DFT results

We ran r²SCAN on Co$_2$PS$_3$ in P2$_1$, monoclinic and found that its Drude plasma energy ħΩ_p is 1.54 eV, its r.m.s. Fermi speed is 2.35 ×10⁵ m/s, its product of electrical resistivity ρ and carrier mean free path λ is 55.8 ×10⁻¹⁶ Ω m², its minimum unscreened plasma frequency is 0.96 eV, its plasma frequency along the direction where it is highest is 1.80 eV and its electrical resistivity times electron mean free path (ρ·λ) for transport along the best axis is 42.8 ×10⁻¹⁶ Ω m².

When NbSe$_4$Sn$_2$Ta in P-6m2, hexagonal is calculated with r²SCAN, the Drude plasma energy ħΩ_p is 3.86 eV, the r.m.s. Fermi speed is 6.61 ×10⁵ m/s, the product of electrical resistivity ρ and carrier mean free path λ is 26.5 ×10⁻¹⁶ Ω m², the minimum unscreened plasma frequency is 1.38 eV, the plasma frequency along the direction where it is highest is 4.62 eV and the electrical resistivity times electron mean free path (ρ·λ) for transport along the best axis is 19.4 ×10⁻¹⁶ Ω m².

We ran r²SCAN on Mo$_2$NbW in P4/mmm, tetragonal and found that its Drude plasma energy ħΩ_p is 7.45 eV, its r.m.s. Fermi speed is 8.72 ×10⁵ m/s, its product of electrical resistivity ρ and carrier mean free path λ is 8.09 ×10⁻¹⁶ Ω m², its minimum unscreened plasma frequency is 7.38 eV, its plasma frequency along the direction where it is highest is 7.60 eV and its electrical resistivity times electron mean free path (ρ·λ) for transport along the best axis is 7.79 ×10⁻¹⁶ Ω m².

We ran r2SCAN+rVV10 on FeMnNiS$_3$ in P2$_1$/m, monoclinic and found that its Drude plasma energy ħΩ_p is 0.31 eV, its r.m.s. Fermi speed is 0.93 ×10⁵ m/s, its product of electrical resistivity ρ and carrier mean free path λ is 551 ×10⁻¹⁶ Ω m², its minimum unscreened plasma frequency is 0.20 eV, its plasma frequency along the direction where it is highest is 0.45 eV and its electrical resistivity times electron mean free path (ρ·λ) for transport along the best axis is 300 ×10⁻¹⁶ Ω m².

When Al$_5$Cr$_2$Hf in I4/mmm, tetragonal is calculated with r²SCAN, the Drude plasma energy ħΩ_p is 3.07 eV, the r.m.s. Fermi speed is 3.64 ×10⁵ m/s, the product of electrical resistivity ρ and carrier mean free path λ is 21.3 ×10⁻¹⁶ Ω m², the minimum unscreened plasma frequency is 2.37 eV, the plasma frequency along the direction where it is highest is 3.37 eV and the electrical resistivity times electron mean free path (ρ·λ) for transport along the best axis is 18.8 ×10⁻¹⁶ Ω m².

We ran r²SCAN on AlCuMg$_3$Y$_3$Zn in P-6, hexagonal and found that its Drude plasma energy ħΩ_p is 3.16 eV, its r.m.s. Fermi speed is 3.82 ×10⁵ m/s, its product of electrical resistivity ρ and carrier mean free path λ is 20.0 ×10⁻¹⁶ Ω m², its minimum unscreened plasma frequency is 1.77 eV, its plasma frequency along the direction where it is highest is 4.86 eV and its electrical resistivity times electron mean free path (ρ·λ) for transport along the best axis is 8.56 ×10⁻¹⁶ Ω m².

When V3Ir7 in C2/m is calculated with r²SCAN, the Drude plasma energy ħΩ_p is 4.12 eV, the r.m.s. Fermi speed is 3.58 ×10⁵ m/s, the product of electrical resistivity ρ and carrier mean free path λ is 12.0 ×10⁻¹⁶ Ω m², the minimum unscreened plasma frequency is 3.72 eV, the plasma frequency along the direction where it is highest is 4.44 eV and the electrical resistivity times electron mean free path (ρ·λ) for transport along the best axis is 9.30 ×10⁻¹⁶ Ω m².

When In$_2$Ni$_2$Zn in P-3m1, trigonal is calculated with r²SCAN, the Drude plasma energy ħΩ_p is 5.74 eV, the r.m.s. Fermi speed is 7.33 ×10⁵ m/s, the product of electrical resistivity ρ and carrier mean free path λ is 11.0 ×10⁻¹⁶ Ω m², the minimum unscreened plasma frequency is 5.22 eV, the plasma frequency along the direction where it is highest is 5.98 eV and the electrical resistivity times electron mean free path (ρ·λ) for transport along the best axis is 10.1 ×10⁻¹⁶ Ω m².

We ran r²SCAN on Ca$_2$GeRh$_5$Si$_2$ in P4/mbm, tetragonal and found that its Drude plasma energy ħΩ_p is 2.87 eV, its r.m.s. Fermi speed is 4.61 ×10⁵ m/s, its product of electrical resistivity ρ and carrier mean free path λ is 28.8 ×10⁻¹⁶ Ω m², its minimum unscreened plasma frequency is 1.95 eV, its plasma frequency along the direction where it is highest is 4.14 eV and its electrical resistivity times electron mean free path (ρ·λ) for transport along the best axis is 14.7 ×10⁻¹⁶ Ω m².

We ran r²SCAN on Y3Ag2Zn7 in R-3m and found that its Drude plasma energy ħΩ_p is 4.55 eV, its r.m.s. Fermi speed is 5.11 ×10⁵ m/s, its product of electrical resistivity ρ and carrier mean free path λ is 13.0 ×10⁻¹⁶ Ω m², its minimum unscreened plasma frequency is 3.99 eV, its plasma frequency along the direction where it is highest is 4.81 eV and its electrical resistivity times electron mean free path (ρ·λ) for transport along the best axis is 11.9 ×10⁻¹⁶ Ω m².

When AgCaLaMg in F-43m, cubic is calculated with r²SCAN, the Drude plasma energy ħΩ_p is 3.17 eV, the r.m.s. Fermi speed is 4.24 ×10⁵ m/s and the product of electrical resistivity ρ and carrier mean free path λ is 22.0 ×10⁻¹⁶ Ω m².

We ran r²SCAN on Al$_2$AuBa in R-3m, rhombohedral and found that its Drude plasma energy ħΩ_p is 4.15 eV, its r.m.s. Fermi speed is 6.42 ×10⁵ m/s, its product of electrical resistivity ρ and carrier mean free path λ is 20.2 ×10⁻¹⁶ Ω m², its minimum unscreened plasma frequency is 2.80 eV, its plasma frequency along the direction where it is highest is 4.67 eV and its electrical resistivity times electron mean free path (ρ·λ) for transport along the best axis is 16.6 ×10⁻¹⁶ Ω m².